Simulation summary

r2SCAN+rVV10 gives SiH4(ads) on dehydrated amorphous SiO2, 1.4 free OH per 100 Å², strained Si exposed (not dissociated, surface concentration 0.69E14 cm-2) (remark: one small patch, and a learned potential made the glass; the surface is metastable, as it has a lower form; at best metastable, as a reacted form is lower in r2SCAN+rVV10) a d_min(Si_ads···O_surf), nonbonded of 3.11 Å and a largest-magnitude change in Si-H bond length on adsorption (signed) of 0.006 Å.